{"formula": "Co3SeGe2S", "sg": "R3m, no. 160", "case": "on the lattice of Co3SeSn2S", "xc": "GGA-PBE", "magnetic moment [μB per atom]": 0.12}
{"formula": "PbCdTe2", "sg": "P3m1, no. 156", "case": "at 0.5 GPa", "xc": "PET-OMAD-S+D3(BJ) (machine-learned potential)", "volume [Å³ per atom]": 37.7}
{"formula": "CsLaNF", "sg": "R3m", "case": "+1.5% uniaxial strain along [11-20]", "xc": "HSE06@PBE", "theoretical band gap [eV]": 2.44}
{"formula": "CsRbBiTlCl6", "sg": "F-43m", "xc": "GGA-PBEsol", "remark": "without LO-TO splitting", "highest zone-center phonon [cm⁻¹]": 266}